Simulation summary

PET-MAD-S 1.6+D3(BJ) (machine-learned potential) gives K2TeBr4I2 [No. 12] ((010) plane strained biaxially by -3%, remaining dimensions unchanged) a strain energy Es of 7.661 meV/atom and an average of the two in-plane principal stresses (tension taken as positive) of -1.270 GPa.
HSE06 gives NiCuBaF6 [No. 5] a computed band-gap energy of 4.2 eV.
SOGGA predicts that ReFe6Ge6 [P6/mmm] (remark: doubtful: it includes the strain energy of another functional's geometry) has a formation energy from the elements of -0.1 eV/atom.
PBEsol gives Cu5Pt2Al [No. 12] a mean atomic volume of 13 Å3/atom.
r2SCAN gives Co5Mn4 [No. 139] (under uniaxial strain of +1.2% in the [100] direction) a mean atomic volume of 12 Å3/atom.
PBEsol predicts that HfGa2BaO6 [No. 148] has a formation energy from the elements of -2.6 eV/atom.
SevenNet-l3i5 (machine-learned potential) predicts that Cu2Al [I4/mmm] has a mean atomic volume of 13 Å3/atom.
MACE-MPA-0 (machine-learned potential) predicts that AlTaN2O [P4mm] (at 10 GPa) (remark: doubtful: it relaxed to a cell whose proportions differ from the given one's by over 8%) has a bulk modulus K of 198 GPa.
r2SCAN predicts that Mo3Ti4Nb2 [No. 164] has a theoretical density of 7.435 g/cm^3, an average distance from each atom to its closest neighbor of 2.567 Å, an a-axis lattice constant of 4.660 Å, a c-axis length of 7.898 Å and an average Ti-site bond length (8 nearest neighbors) of 2.797 Å.
EAM (force field) predicts that Cu3Ti2 [No. 139] (biaxial ε∥ = -1%, (001) plane) (remark: doubtful: it relaxed to a cell whose proportions differ from the given one's by over 8%) has a strain energy Es of 0.397 meV/atom and an average of the two in-plane principal stresses (tension taken as positive) of -0.437 GPa.
r2SCAN predicts that InAl2Fe9 [No. 164] has a second-order elastic constant C44 of 37.65 GPa and a largest single-site spin moment (m_max) of 2.647 μB.
MACE-MPA-0 (machine-learned potential) gives wurtzite CdTe (+1.5% shear, axes [0001] and [11-20]) a strain energy Es of 0.257 meV/atom and a shear stress of 0.149 GPa.
vdW-DF-cx predicts that NiCr5Nb6 [No. 71] (in the unit cell of Nb6Mo5Ni) has a computed band-gap energy of 0.0 eV.
WC gives Al6Cu3Co [No. 156] (remark: doubtful: it includes the strain energy of another functional's geometry) a formation energy from the elements of -0.3 eV/atom.
MACE-MPA-0 (machine-learned potential) gives Co2Fe5 [No. 12] (under uniaxial strain of +3% in the [010] direction) a strain energy Es of 5.261 meV/atom and a σ (uniaxial, tension positive) of 4.614 GPa.
HSE06 gives AlInO3 [No. 161] (biaxial ε∥ = -1.5%, (0001) plane) a me* of 0.32 m₀.